| Formula | Symmetry | System | Method | Remark | Result |
|---|---|---|---|---|---|
| reaction Ru(CH2CHCHCH2)(PhEt)* → Ru(cyclo[C(CHCH3)CHCHCHCHCH])(CH2CHCHCH2)* + H* on Ru(0001) precovered with 5.0 O per nm² | - | 1.59 nm² cell, PhEt: ethylbenzene | harmonic transition-state theory on RPBE//rev-vdW-DF2 | a pose with a barely broken bond is lower; an adsorbed state may be short-lived; may be too fast, as any rise to the separated fragments isn't counted; the reactant is unbound in this method, so this means little | log10 of the rate constant of the forward reaction in s⁻¹ at 200 °C 9.9; log10 of the rate constant of the forward reaction in s⁻¹ at 300 °C 10.5; log10 of the rate constant of the forward reaction in s⁻¹ at 400 °C 11.0 |
| cubic scandium trialuminide | Pm-3m | L12 structure, tension along [111] at a constant negative pressure of −2 GPa, other stresses relaxed, stress and strain taken relative to the hydrostatic state | DFT (PBEsol) | - | true tensile stress at 30% strain 13.8 GPa; true tensile stress at 32.5% strain 13.6 GPa |
| a-HfO2 at a surface coverage of 6.7 OH/nm² | - | reaction O-H* + InMe3 → O-InMe2* + CH4 (first ligand exchange), computational cell spanning 1.19 nm^2 | r2SCAN+rVV10 | one patch of a glass that a learned potential made | position of the slab's highest filled level on the vacuum scale prior to the reaction step -5.68 eV; E_LUMO − E_vac of the slab before reaction -1.43 eV; outward dipole moment of the cell at the transition state relative to the unreacted surface -0.01 e Å |
| a-In–Ga–Zn–O with cation ratio In:Ga:Zn = 2:3:1 | - | In atom (bonded to 5 O and 1 H; to 5 O without the defect; 1.99 Å from the defect) at interstitial H (charge -1; as H on metal; nearest metals Ga at 1.9 Å, Ga at 2.0 Å, In at 2.0 Å, Zn at 2.6 Å and In at 3.3 Å) | LAK on r2SCAN geometries | such values missed their lab check, which had only other elements; a learned potential made the glass; usually not the lowest form at this charge | QCC C_Q for In-115 -118 MHz |
| beta-Ga2O3 | C2/m | Tc on Ga's site, charge +3, spin 1/2, on the Ga site with 4 O at a mean 1.84 Å, about Cs symmetry, nucleus: Ga with 6 O at 1.87 to 2.18 Å, 3.35 Å from the atom with the most spin | HSE06 hybrid DFT | - | ⁶⁹Ga nuclear quadrupole coupling eQV_zz/h 8.51 MHz; quadrupole asymmetry parameter 0.87; ∫(ρ↑ − ρ↓) dV over the atom's Voronoi cell 0.002 electrons; s-orbital spin population in the atom's PAW sphere 0.001 electrons; p-orbital spin population in the atom's PAW sphere 0.001 electrons; integrated d spin density inside the atomic PAW sphere 0.001 electrons |
| cubic ordered AlSb0.75As0.25 | P-43m | tungsten interstitial, ordered phase of the alloy | HSE06 hybrid DFT | a lower state may be missing; this method missed its lab check on levels | emission bandwidth at 300 K for hole capture by a center of charge 0 0.19 eV |
| H-saturated Si(100)-2×1 (two H per dimer, one on each Si) | - | band of the symmetric Ru-C stretch of CH bonded to two C and Ru (mixed with the motion of the slab's own bonds; one mode per cell) at the reacting site after the step Si-H* + Ru(EtCp)(dmpd) → Si-Ru(EtCp)* + Hdmpd (dmpd = 2,4-dimethylpentadienyl), slab model with a cell area of 1.2 nm² | rev-vdW-DF2 | the product may have lower forms; less sure, as it couples to atoms that were held | harmonic frequency 402 cm^-1 |
| the aqueous cleavage of the Al-O bond of [Al(OH)3-OSi(OH)3]⁻ (a cluster model of a silicate of Al) by HCl | - | 3 further explicit waters, etchant at 1 mol/L, its parts already together, a path on which the metal first binds the new group | ωB97M-V/SMD//B3LYP-D4 | this method missed its lab check; the change with temperature is unreliable; the metal has fewer neighbors than in many solids, so may react far more easily than its film; the metal may hold too few waters; ωB97M-V's barriers on metals are below measured ones; forms with a further bridge, which can be much lower, were left out | base-10 logarithm of the per-bond Eyring rate in s⁻¹ at 80 °C and a pre-associated etchant concentration of 1 mol L⁻¹ 5.5 |
| free-standing ZrO2 slab (parent phase: polar orthorhombic Pca21, orientation: (001), cation layers: 3) | - | polar axis [001], no adsorbates | r2SCAN+rVV10 | not checked against measurements; includes the effect of the field from its faces' net charge; it may have no barrier to the lower form; only metastable | surface excess stress per side of the slab, parallel to the 5.06 Å cell axis (negative if compressive) 0.72 N/m; half the slab's total excess 2D stress perpendicular to the 5.06 Å lattice vector (tensile positive) -2.77 N/m; absolute off-diagonal in-plane component of the excess stress tensor per face, with one axis along the 5.06 Å cell edge 0.01 N/m |
| pre-reaction complex of the gas-phase ligand exchange WCl5 + Al(C2H5)3 → W(C2H5)Cl4 + Al(C2H5)2Cl | - | multiplicity: doublet | PW6B95-D3(BJ)//ωB97X-D3(BJ) | not checked against measurements; strong spin-orbit coupling is left out | relative enthalpy at 298 K (vs. separated reactants) -45.6 kJ/mol |
| single Sc impurity on a subsurface Co site 1.9 Å deep in ferromagnetic Co(0001) | - | - | BEEF-vdW on rescaled rev-vdW-DF2 geometries | the same calculation in rev-vdW-DF2 missed its lab check on pure metals | formation energy of substitutional Sc on the Co site, referenced to solid Sc and ferromagnetic solid Co 0.06 eV; segregation energy ΔE_seg referenced to a like site 4.0 Å beneath the surface (negative values favour this site) -0.06 eV |
| bridged organosilica glass (SiCOH) with 25% CH2 and 75% O bridges (simulated as Si32C16O48H32) | - | reaction Si-C + HBr → Si-Br + H-C of one molecule with one Si-C bond, single site chosen for a low-energy product: bond length 1.87 Å, Si under attack with 2 O and 2 C neighbors, departing C with 2 H and 2 Si neighbors and angles to the bond of 103°, 114° and 116° | r2SCAN+rVV10 | this method missed its lab check on reaction energies; the glass is a bond-switching model | Gibbs free energy of reaction at 25 °C with each gas at 1 bar -0.54 eV; Gibbs free energy of reaction at 400 °C with each gas at 1 bar 0.02 eV; Gibbs free energy of reaction at 900 °C with each gas at 1 bar 0.73 eV |
| ZB indium phosphide | - | rhenium on the indium site, total magnetic moment 2 μB for q = +2 and 1 μB for q = +1 | DD-r2SCAN | - | (2+/+) defect level above the top of the valence band 0.29 eV; (2+/+) defect level below the bottom of the conduction band 1.19 eV |
| a-In-Ga-O (cation ratio In:Ga = 2:1) | - | In atom (with a share of the trapped electrons; neighbours O at 2.06, 2.08, 2.29, 2.29 and 2.55 Å; nearest metal In at 2.83 Å; 2.67 Å from the defect) at interstitial H (charge -1; as a hydroxyl; nearest metals Ga at 2.5 Å, In at 2.6 Å, In at 2.7 Å, Ga at 2.8 Å and In at 3.5 Å) | HSE06 ΔSCF on r2SCAN geometries | not checked against measurements; a learned potential made the glass; it may ionize in a larger cell; metals trap two of the electrons, and in HSE06 such forms are almost never as stable as charge +1; without the cell's charged background, about 0.2 eV higher per unit of positive charge | In 3d core-level shift (CLS) from the mean In binding energy in the pristine film -0.44 eV |
| reaction Ti(N(CH3)2)Cl* → TiCl* + N(CH3)2* on Si/Ti-terminated Ti5Si3(0001) | - | - | harmonic transition-state theory on RPBE//rev-vdW-DF2 | the program warned about an electronic state | log10 of the rate constant of the forward reaction in s⁻¹ at 200 °C 7.0; log10 of the rate constant of the forward reaction in s⁻¹ at 300 °C 7.9; log10 of the rate constant of the forward reaction in s⁻¹ at 400 °C 8.6; 300 °C reverse rate constant per site at unit coverages, log10(k/s⁻¹) 10.1 |
| α-alumina | - | arsenic on the oxygen site, total magnetic moment 0 μB for q = +5 and 1 μB for q = +4 | DD-r2SCAN | it has rearranged away from the named sites; an unsure charge correction; such barriers missed their lab check, and real ones can be far lower | classical barrier to hole trapping by the defect in charge state +4, from configuration-coordinate curves 0.65 eV; Marcus hole-capture barrier, q = +4 0.57 eV |